HSE06 hybrid DFT predicts that the (110) surface plane of PdTl2F6 (palladium thallium fluoride) (space group Fm-3m) (12.1 Å film) has a surface energy γ of 0.10 J/m2. r2SCAN meta-GGA predicts that the (101) surface plane of Ca5Mg4Y intermetallic (space group P4/mmm) (11.4 Å film) has a surface energy γ of 0.71 J/m2. DFT (PBEsol) predicts that the (110) surface plane of Sr2HgGe (strontium mercury germanide) (space group Fm-3m) (8.2 Å film) has a surface energy γ of 0.66 J/m2. r2SCAN meta-GGA gives a Cu2GeS2Te(100) slab (space group Imm2) (3.9 Å film) a surface energy γ of 0.33 J/m2. HSE06 hybrid DFT predicts that the (10-11) surface plane of RhPd4 intermetallic (space group R-3m) (4.7 Å film) (remark: doubtful: it includes the strain energy of another functional's geometry) has a surface energy γ of 1.66 J/m2. HSE06 hybrid DFT gives a wolframite-type gallium niobate(010) slab (16.7 Å film) a surface energy γ of 1.14 J/m2. HISS gives the (010) surface of Bi3SbTe6 (space group P21/m) (4.3 Å film) (remark: doubtful: it includes the strain energy of another functional's geometry) a surface energy γ of 0.17 J/m2. HSE12 predicts that the (100) surface plane of Ir3RhAl4 intermetallic (space group I4/mmm) (4.2 Å film) (remark: doubtful: it includes the strain energy of another functional's geometry) has a surface energy γ of 2.52 J/m2. MACE-MPA-0 (machine-learned potential) gives the (001) surface plane of NiAu intermetallic (space group P4/nmm) (13.9 Å film) a surface energy γ of 0.96 J/m2. r2SCAN+SOC predicts that the (010) surface plane of NbPtGe (niobium platinum germanide) (space group Pnma) (5.9 Å film) has a surface energy γ of 1.99 J/m2. DFT (PBEsol) gives the (110) surface of Ti2Ag5 (space group I4/mmm) (6.1 Å film) a surface energy γ of 1.54 J/m2. MACE-MPA-0 (machine-learned potential) predicts that the (100) surface of HfNiSi3 (space group Cmmm) (3.9 Å film) has a surface energy γ of 1.47 J/m2.